Simulation summary

compound & symmetry & case & theory & remark & result \\
\hline
Ta3Nb2C5 & Immm & neutral Ta vacancy (site 1 of 2), 50-atom cell, from the pure elements & PBEsol & - & defect formation enthalpy ΔHf 4.5 eV \\
Pb2TiSnO6 & P4/mmm & - & SevenNet-l3i5+D3(BJ) (machine-learned potential) & - & bulk modulus B0 163 GPa \\
In3AlAs4 & P-4m2 & - & r2SCAN & - & cell length a 4.239 Å; length of lattice vector c 12.00 Å \\
ordered Sb2Se0.5Te2.5 & Cm & iodine dopant on a tellurium site (site 3 of 5), 1 in 15 & rVV10 & - & cell length a 7.678 Å; cell length b 4.363 Å; length of lattice vector c 20.05 Å; average distance from the dopant site to its 6 nearest neighbors 3.375 Å; volumetric strain based on volume per atom 0.681 % \\
carbon(111) & Fd-3m & 10.3 Å film, hydrogen-capped & PBEsol & - & electron affinity (EA) 0.8 eV \\
Mo3VS6Se2 & Imm2 & tellurium dopant on a selenium site, 1 in 4 & r2SCAN+D3(BJ) & doubtful & electronic DOS in a window of about ±0.4 eV centered on the Fermi energy 0.322 states/eV per atom \\
Y5RuAg4 & - & (101) film, about 10 Å thick (on the ordered crystal's own axes), with Cu for the outermost Ag & HSE06 & - & electronic DOS in a window of about ±0.2 eV centered on the Fermi energy 0.654 states/eV per atom \\
Co2Pd2Ni5 & - & (100) thin film, about 10 Å thick (on the ordered crystal's own axes), with Mn for the outermost Co & PBEsol & - & magnetic moment per atom 1.1 μB/atom \\